Computed values

crystal	space group	functional	mean phonon frequency ⟨ω⟩ for Mn atoms [1/cm]	mean phonon frequency ⟨ω⟩ for Sn atoms [1/cm]	mean phonon frequency ⟨ω⟩ for O atoms [1/cm]
Mn3SnO8	P63mc	r²SCAN+U	345	203	490